Computed values

non-crystalline Si3N4 with 4.3 surface NH2 and 4.3 surface NH per square nanometer, tricarbonyl(trimethylenemethane)ruthenium adsorbed on a full inhibitor layer of pivalic acid (bound by tBuCOOH + NH2* → C5H9O2* + NH3; 3.4 per nm²), supercell area of 1.16 nm² / optB88-vdW//r2SCAN+rVV10 (remark: not checked against measurements; one patch of a glass that a learned potential made; the slab has a lower form) / molecular E_ads, negative for exothermic adsorption -0.58 eV
pristine cubic TaN(100), distorted, reaction HfCp2Cl2 → C10H9Cl2Hf* + H* (by C-H scission, with the H going to the surface's N; HfCp2Cl2 = dichlorobis(cyclopentadienyl)hafnium), supercell area of 1.54 nm² / optB88-vdW//r2SCAN+rVV10 (remark: not checked against measurements; a structure isn't fully relaxed; its electronic state is in doubt; the ideal slab's distortion is peculiar to this cell) / ΔE_r for forming the adsorbed products from the non-interacting reactants, with the surface annealed -2.11 eV
bare Ru(0001), reaction Ru(acac)3 → Ru(acac)2* + acac* (Ru(acac)3 = tris(acetylacetonato)ruthenium) at a full inhibitor layer of acetic acid (bound by AcOH → C2H3O2* + ½ H2; 7.6 per nm²), less one molecule per cell,, 1.57 nm² cell, gas at 10 Pa / transition-state theory on rev-vdW-DF2//r2SCAN+rVV10 (remark: not checked against measurements; a surface atom is drawn up, over an unknown barrier; from a constrained structure, not a true saddle; the final products' energy is unknown; with estimated vibrations) / log10(net TOF / s⁻¹) at 150 °C, without competing reactions -73.9 / log10(net TOF / s⁻¹) at 250 °C, without competing reactions -61.2 / log10(net TOF / s⁻¹) at 350 °C, without competing reactions -52.5
NH2-functionalized α-cristobalite SiO2(101) (4.9 groups nm⁻²), reaction N-H* + Hf(NEtMe)4 → N-Hf(NEtMe)3* + HNEtMe (Hf(NEtMe)4 = tetrakis(ethylmethylamido)hafnium), 10 Pa gas pressure, 1.63 nm² cell / transition-state theory on rev-vdW-DF2//r2SCAN+rVV10 (remark: this method missed its lab check on sticking probabilities; the slab has a lower form; the surface is metastable, as it has a lower form) / Arrhenius activation energy of the reaction from the adsorbed state at 250 °C 0.31 eV / log10[k(250 °C)/s⁻¹] for the adsorbed precursor state reacting 9.1 / common logarithm of the rate coefficient for the reverse process (per second) at 250 °C 8.0 / log10 of the reactive sticking probability at 250 °C -6.3
Mo(110)-(2×1)-O (0.5 ML, threefold hollow sites), reaction MoO2Cl2 → MoOCl2* + O*, supercell area of 1.12 nm² / RPBE//r2SCAN+rVV10 (remark: not checked against measurements) / reaction energy from the separated reactants to the adsorbed products -0.44 eV
bare W(110) surface, reaction HfCl4 → HfCl3* + Cl* at a full inhibitor layer of butylsilane (bound by SiH3(nBu) → SiC4H11* + ½ H2; 4.7 per nm²), 10 Pa gas pressure, 1.48 nm² cell / transition-state theory on optB88-vdW//r2SCAN+rVV10 (remark: not checked against measurements; from a constrained structure, not a true saddle; other bonds change too; the product can fall back, so it assumes a further step that takes 1 s; the top may be a constrained point on the way into the layer; with estimated vibrations) / log10(net TOF / s⁻¹) at 150 °C, without competing reactions -20.2 / log10(net TOF / s⁻¹) at 250 °C, without competing reactions -19.0 / log10(net TOF / s⁻¹) at 350 °C, without competing reactions -18.2
bare Cu(111) surface, reaction Ru(PhEt)(Et-chd) → RuC8H12* + C8H10* (Ru(PhEt)(Et-chd) = (1-ethyl-1,4-cyclohexadiene)(ethylbenzene)ruthenium), 10 Pa gas pressure, 1.48 nm² cell / transition-state theory on r2SCAN+rVV10 (remark: this method missed its lab check on sticking probabilities; an approximate top, which may be no true saddle; with estimated vibrations) / log10 of the first-order pre-exponential factor for reaction of the adsorbed species in s⁻¹ at 250 °C 12.7 / log10[k(250 °C)/s⁻¹] for the adsorbed precursor state reacting 4.7
amorphous HfO2 surface with an OH density of 6.7 nm⁻², reaction Hf(NO3)4 → Hf(NO3)3* + NO3* at a full inhibitor layer of aniline (bound by aniline + OH* → C6H6N* + H2O; 4.2 per nm²), less one molecule per cell,, 10 Pa gas pressure, 1.19 nm² cell / transition-state theory on r2SCAN+rVV10 (remark: not checked against measurements; from a constrained structure, not a true saddle; one patch of a glass that a learned potential made; with estimated vibrations) / log10 of the first-order pre-exponential factor for reaction of the adsorbed species in s⁻¹ at 250 °C 10.8 / log10[k(250 °C)/s⁻¹] for the adsorbed precursor state reacting 7.7
Cu2O(100) with 5.6 bridging OH per nm² (a model of copper's native oxide), carrying the product of O-H* + Mo(NtBu)2(NMe2)2 → O-Mo(NtBu)2(NMe2)* + HNMe2, reaction Mo(NtBu)2(NMe2)* + H2 → MoH(NtBu)(NHtBu)(NMe2)*, 1.43 nm² cell, gas at 10 Pa / transition-state theory on HSE06-D3(BJ)//r2SCAN+rVV10 (remark: not checked against measurements; a higher saddle may lie on the way; the product can fall back, so it assumes a further step that takes 1 s; with estimated vibrations) / log10(net TOF / s⁻¹) at 150 °C, without competing reactions -16.0 / log10(net TOF / s⁻¹) at 250 °C, without competing reactions -15.2 / log10(net TOF / s⁻¹) at 350 °C, without competing reactions -14.6 / log10(net TOF / s⁻¹) at 450 °C, without competing reactions -14.2
disordered RuO2 layer on Ru(0001), with 3.8 OH per nm² (a model of ruthenium's native oxide), reaction MoCl5 → MoCl4* + Cl* at a full inhibitor layer of butanethiol (bound by BuSH + OH* → C4H9S* + H2O; 3.8 per nm²), less one molecule per cell,, 1.57 nm² cell / rev-vdW-DF2//r2SCAN+rVV10 (remark: not checked against measurements; its electronic state is in doubt; one patch of a glass that a learned potential made; the reference layer relaxed to a lower form) / reaction energy from the separated reactants to the adsorbed products -1.06 eV
bare TiN(100), inhibitor layer of tris(dimethylamino)(methyl)silane (bound by SiMe(NMe2)3 → SiC7H20N3* + ½ H2), 1.78 nm² cell / RPBE//r2SCAN+rVV10 (remark: r2SCAN+rVV10 missed its lab check on layers' densities and losses; its electronic state is in doubt; this layer may not form) / reaction energy per newly adsorbed molecule as the surface density rises from 0 to 0.6 molecules/nm² 1.79 eV
hydroxylated rutile SnO2(110) (4.7 terminal and 4.7 bridging OH per nm²), tetrakis(dimethylamido)hafnium adsorbed on a full inhibitor layer of (dimethylamino)trimethylsilane (bound by SiMe3(NMe2) + H* → SiC3H9* + C2H7N; 2.3 per nm²), less one molecule per cell,, supercell area of 1.29 nm² / HSE06-D3(BJ)//r2SCAN+rVV10 (remark: not checked against measurements; sensitive to the slab's thickness) / molecular E_ads, negative for exothermic adsorption -1.14 eV
amorphous MoO3 with 4.1 OH per nm² (a model of molybdenum's native oxide), reaction O-H* + Ru(PhEt)(Et-chd) → O-Ru(PhEt)(Et-chd·H)* (Ru(PhEt)(Et-chd) = (1-ethyl-1,4-cyclohexadiene)(ethylbenzene)ruthenium), 1.46 nm² cell, gas at 10 Pa / transition-state theory on optB88-vdW//r2SCAN+rVV10 (remark: r2SCAN+rVV10 missed its lab check on sticking probabilities; a lower path may exist; an upper limit; from a constrained structure, not a true saddle; one patch of a glass that a learned potential made; the product can fall back, so it assumes a further step that takes 1 s; with estimated vibrations) / log10(net TOF / s⁻¹) at 150 °C, without competing reactions -7.0 / log10(net TOF / s⁻¹) at 250 °C, without competing reactions -4.7 / log10(net TOF / s⁻¹) at 350 °C, without competing reactions -4.0 / log10(net TOF / s⁻¹) at 450 °C, without competing reactions -3.7
w-CoO(0001) with a bridging OH density of 5.7 × 10¹⁴ cm⁻² (Co native oxide model), reaction C2H5O* + H2O → EtOH + OH* at a full inhibitor layer of ethanol (bound by EtOH + OH* → C2H5O* + H2O; 5.7 per nm²), supercell area of 1.40 nm² / r2SCAN+rVV10 (remark: this method missed its lab check on layers' densities and losses; the reference surface relaxed to a lower form) / energy of the transition state with respect to the separated reactants -0.28 eV / reaction energy from the separated reactants to the adsorbed products -0.43 eV / energy of the separated products relative to the separated reactants 0.24 eV / by-product desorption energy 0.67 eV
Si0.5Ge0.5(100):OH,H with OH on Si and H on Ge in each dimer, alternating sides along the row, bis(ethylcyclopentadienyl)ruthenium adsorbed, supercell area of 1.22 nm² / HSE06-D3(BJ)//r2SCAN+rVV10 (remark: not checked against measurements; one random arrangement of the alloy) / molecular E_ads, negative for exothermic adsorption -1.07 eV
clean (001) surface of C54-type TiSi2, reaction Hf(NMe2)4 → Hf(NMe2)3* + NMe2* (Hf(NMe2)4 = tetrakis(dimethylamido)hafnium) at a full inhibitor layer of (dimethylamino)trimethylsilane (bound by SiMe3(NMe2) → SiC3H9* + C2H6N*; 1.3 per nm²), less one molecule per cell,, 10 Pa gas pressure, 1.57 nm² cell / transition-state theory on r2SCAN+rVV10 (remark: not checked against measurements; the product can fall back, so it assumes a further step that takes 1 s; the slab has a lower form; with estimated vibrations) / log10(net TOF / s⁻¹) at 150 °C, without competing reactions -1.9 / log10(net TOF / s⁻¹) at 250 °C, without competing reactions -1.3 / log10(net TOF / s⁻¹) at 350 °C, without competing reactions -0.9
Cl/Si(100)-(2×1) at one Cl per dimer atom, reaction Cl* + Hf(NEtMe)4 → NEtMe* + HfCl(NEtMe)3 (Hf(NEtMe)4 = tetrakis(ethylmethylamido)hafnium), supercell area of 1.18 nm² / HSE06-D3(BJ)//r2SCAN+rVV10 (remark: r2SCAN+rVV10 missed its lab check on barriers; a lower path may exist) / energy of the transition state with respect to the separated reactants 0.62 eV
hydroxylated monoclinic ZrO2(-111), with 4.5 bridging OH per nm², MoCl5 adsorbed on a full inhibitor layer of trimethoxy(propyl)silane (bound by Si(nPr)(OMe)3 + H* → SiC5H13O2* + CH4O; 2.3 per nm²), less one molecule per cell,, 1.33 nm² cell / HSE06-D3(BJ)//r2SCAN+rVV10 (remark: not checked against measurements) / molecular E_ads, negative for exothermic adsorption -1.89 eV
4H-SiC(0001), with one H on each top Si atom, reaction Si-H* + Hf(NEtMe)4 → Si-Hf(NEtMe)3* + HNEtMe (Hf(NEtMe)4 = tetrakis(ethylmethylamido)hafnium), 1.56 nm² cell, gas at 10 Pa / transition-state theory on ωB97M-V//r2SCAN+rVV10 (remark: r2SCAN+rVV10 missed its lab check on sticking probabilities; a lower path may exist; on the hexagonally stacked one of this polytype's two terraces; the saddle may be that of another motion) / log10(net TOF / s⁻¹) at 150 °C, without competing reactions -16.6 / log10(net TOF / s⁻¹) at 250 °C, without competing reactions -14.3 / log10(net TOF / s⁻¹) at 350 °C, without competing reactions -12.8 / log10(net TOF / s⁻¹) at 450 °C, without competing reactions -11.7
bare Ta(110) surface, reaction Ru(EtCp)2 → Ru(EtCp)* + EtCp* (Ru(EtCp)2 = bis(ethylcyclopentadienyl)ruthenium), supercell area of 1.23 nm² / rev-vdW-DF2//r2SCAN+rVV10 (remark: not checked against measurements) / reaction energy from the separated reactants to the adsorbed products -4.65 eV
bare Rh(111) surface, reaction Ru(EtCp)2 → C14H17Ru* + H* (by C-H scission; Ru(EtCp)2 = bis(ethylcyclopentadienyl)ruthenium), supercell area of 0.99 nm² / rev-vdW-DF2//r2SCAN+rVV10 (remark: r2SCAN+rVV10 missed its lab check on barriers; a higher saddle may lie on the way; crowded by its periodic images; its electronic state is in doubt; r2SCAN+rVV10's magnetism here may be an artefact; the adsorbed molecule has a nearly broken bond) / activation barrier from the adsorbed state 0.79 eV
amorphous Al2O3 surface with an OH density of 7.2 nm⁻², (cyclopentadienyl)indium adsorbed on a full inhibitor layer of aniline (bound by aniline + OH* → C6H6N* + H2O; 4.5 per nm²), supercell area of 1.11 nm² / transition-state theory on ωB97M-V//r2SCAN+rVV10 (remark: not checked against measurements; one patch of a glass that a learned potential made; the slab has a lower form; with estimated vibrations) / common logarithm of k_des in s⁻¹ for the molecularly adsorbed species leaving intact at 150 °C 12.6
Si0.5Ge0.5(100)-(2×1), with one H on each dimer atom versus amorphous Si3N4 with 4.3 NH2 and 4.3 NH per nm², initial uptake of MoF6 with no inhibitor, precursor at 10 Pa / transition-state theory on rev-vdW-DF2//r2SCAN+rVV10 (no better than guessing on published processes) (remark: this method missed its lab check on sticking probabilities; first steps on ideal surfaces, not a film's selectivity; one patch of a glass that a learned potential made; the slab has a lower form; this approach missed its lab check on selectivity; uptake on H-terminated SiGe may be too high) / lg(uptake rate on H-terminated SiGe / uptake rate on Si3N4) at 550 °C -3.8